DFT results

With r2SCAN+rVV10, we obtain for C<sub>7</sub>H<sub>7</sub>CuINO (space group P2<sub>1</sub>2<sub>1</sub>2<sub>1</sub>, no. 19) an elastic constant (C44) of 12.3 GPa, an elastic constant (C55) of 3.5 GPa and an elastic constant (C66) of 3.8 GPa.
Calculations on NaVO<sub>2</sub>F<sub>2</sub> (space group P2<sub>1</sub>, no. 4) with DFT (r2SCAN) yield a gap slope with pressure of -19.9 meV/GPa, a theoretical gap slope with log volume of 0.94 eV, a theoretical least direct gap slope with log volume of 1.27 eV and a hydrostatic bulk modulus of 47.3 GPa.
With DFT (r2SCAN), we obtain for FePd<sub>4</sub>Cu (space group Cmmm, no. 65) a nearest neighbours (Pd–Cu) of 2.59 Å and a nearest neighbours (Fe–Pd) of 2.60 Å.
Calculations on hexagonal Ni2In (space group P63/mmc) with DFT (r2SCAN) yield an interband ε2 (3 eV) of 10 and an interband ε2 (5 eV) of 9.4.
With DFT (r2SCAN), we obtain for La<sub>3</sub>Co<sub>4</sub>Ge<sub>4</sub> (space group I-43m, no. 217) an elastic constant (C11) of 182 GPa, an elastic constant (C12) of 53.1 GPa and an elastic constant (C44) of 48.6 GPa.
With DFT (r2SCAN), we obtain for RhCu<sub>2</sub>Au (space group P4/mmm, no. 123) a states at Fermi level with spin-orbit coupling of 0.75 per eV per atom.
With DFT (r2SCAN), we obtain for KAc<sub>2</sub>RuO<sub>5</sub> (space group P4/mbm, no. 127) a mean Bader charge (K) of 0.84 e, a mean Bader charge (Ac) of 2.23 e, a mean Bader charge (Ru) of 1.30 e and a mean Bader charge (O) of -1.32 e.
With r2SCAN+rVV10, we obtain for Fr<sub>2</sub>TlAs (space group Amm2, no. 38) an energy above hull of 8 meV/atom, a density of 6.79 g/cm³ and a formation energy with spin-orbit coupling of -0.403 eV/atom.
With DFT (r2SCAN), we obtain for Ru<sub>2</sub>Pt<sub>3</sub> (space group R-3m, no. 166) a states at Fermi level with spin-orbit coupling of 1.02 per eV per atom and a cohesive energy with spin-orbit coupling of 5.53 eV/atom.
Calculations on Ca<sub>3</sub>Pd<sub>3</sub>Tl<sub>2</sub>Pb (space group Amm2, no. 38) with DFT (r2SCAN) yield a states at Fermi level with spin-orbit coupling of 0.42 per eV per atom.
Calculations on Mn2FePt9 (space group P4/mmm) with DFT (r2SCAN) yield an energy of formation of -0.4 eV per atom.
Calculations on LaMgCuAu (space group F-43m) with DFT (r2SCAN) yield a unscreened plasma energy of free electrons of 5.06 eV, a lowest plasmon of 11.84 eV, a plasmonic quality −ε1/ε2 at 633 nm of 0.61, a sunlight absorbed by an opaque piece of 37 %, a daylight through a 10 nm film of 37 % and a mean interband ε2 from 800 to 2500 nm of 28.